Simulation summary

Within DFT (LDA), the tetragonal LiMgBN2(100) surface [I-4m2] (film 11.3 angstroms in thickness) is found to have an electron affinity (EA) of 2.61 eV.